Compound; Space group; Method; Volume [Å³ per atom]
MoMn2Ga; P4/mmm; GGA-PBEsol; 12.6
HfTiPd2Cu2Al2; P-4m2; PET-MAD-S 1.6 (machine-learned potential); 14.9
Ti4CdCu; Cmmm; GGA-PBEsol; 16.2
Ag2Al; Fmmm; r²SCAN; 16.4